First-principles data

(2×1) Si(100) with Cl on every dimer atom, one each, etch step (*Si)SiCl3 → *SiCl + SiCl2(g) (SiCl2 leaving; once the site has reacted with 2 Cl2; Ge in place of one of the site's Si neighbours), 1.18 nm² slab cell | transition-state theory on ωB97M-V//r2SCAN+rVV10 (remark: r2SCAN+rVV10 missed its lab check on barriers; includes the strain of a crowded layer) | log10 k for crossing the barrier at 25 °C (k in s⁻¹) -3.0 | log10 k for crossing the barrier at 250 °C (k in s⁻¹) 3.9 | log10 k for crossing the barrier at 600 °C (k in s⁻¹) 7.6
amorphous SiO2 with 4.1 Si-CH3 per nm², etch step (*O)3Si(CH3) + HF(g) + H2O(g) → (*O)2SiF(CH3) + *OH + H2O(g) (HF breaking the Si-O back bond, with H2O as the proton's relay), at the Si that starts bonded to O at 1.62, O at 1.64, O at 1.67 and C at 1.85 Å, whose 1.62 Å bond breaks, 1.45 nm² cell | transition-state theory on rev-vdW-DF2//r2SCAN+rVV10 (remark: r2SCAN+rVV10 missed its lab check on barriers; may include the release of crowding strain; one patch of a glass that a learned potential made; one site of one small amorphous model) | base-10 logarithm of the first-order rate constant in s⁻¹ for reaction of the adsorbed reactant at 25 °C -2.9 | base-10 logarithm of the first-order rate constant in s⁻¹ for reaction of the adsorbed reactant at 250 °C 2.9 | base-10 logarithm of the first-order rate constant in s⁻¹ for reaction of the adsorbed reactant at 600 °C 5.9